Calculated properties

According to PBEsol, ScCuCd (P-62m, no. 189) has a density of 6.90 g/cm³ and a states at Fermi level of 0.82 per eV per atom.
At the vdW-DF-cx level, As2Te2S (R-3m, no. 166) shows a volume of 24.9 Å³/atom.
According to r²SCAN, Hg2WTe2O8 (P-1, no. 2) (remark: without LO-TO splitting) has a highest zone-center phonon of 951 cm-1.
According to r²SCAN, NaBiF6 (R-3, no. 148) has a density of 4.60 g/cm³, an energy above competing phases of -79 meV/atom and a cohesive energy of 3.42 eV/atom.
According to r2SCAN+rVV10, TaC2O4 (Cm, no. 8) has a density of 4.39 g/cm³, an energy above competing phases of 287 meV/atom and a cohesive energy of 6.75 eV/atom.
At the r2SCAN, of the electrons alone, at long wavelengths level, BiAlF6 (Fm-3m) shows a refractive index of 1.460 and a birefringence of 0.000.
At the HSE06 level, SrInSn (P63mc, no. 186) shows a calculated band gap of 0.00 eV.
At the r²SCAN level, Yb3Ag11 (Amm2, no. 38) shows a volume of 19.7 Å³/atom.
At the r2SCAN+rVV10 level, Fr2MgH4 (C2/m, no. 12) shows a calculated least direct gap of 3.79 eV.
According to r2SCAN+rVV10, CaTeCl6 (R-3) has a volume of 26.9 Å³/atom.
At the r2SCAN+rVV10 level, KScSe2 (R-3m, no. 166) shows a density of 3.91 g/cm³, an energy above competing phases of -141 meV/atom and a cohesive energy of 4.53 eV/atom.
At the r²SCAN level, Ca(ClO2)2 (C2) shows a density of 2.42 g/cm³, an energy above competing phases of 421 meV/atom and a cohesive energy of 3.06 eV/atom. When Ca(ClO2)2 (phase not stated) is measured, the density is 2.71 g/cm³ (298 K).
According to r2SCAN, averaged at 300 K, Pb2ZrTiO6 (I4mm) has a mean hole mass of 0.58 mₑ.
At the r²SCAN level, Ti2In5 (P4/mbm) shows a Fermi velocity of 3.38 10⁵ m/s.
According to r²SCAN, Ti3PdC2 (P63/mmc, no. 194) has a formation energy of -0.87 eV/atom.
According to the Bethe-Salpeter equation (on r2SCAN's bands), Na3HO (R-3m, no. 166) has a binding energy of the lowest singlet exciton by the Bethe-Salpeter equation of 1.003 eV and a height of the lowest singlet exciton above the lowest triplet of 154.4 meV.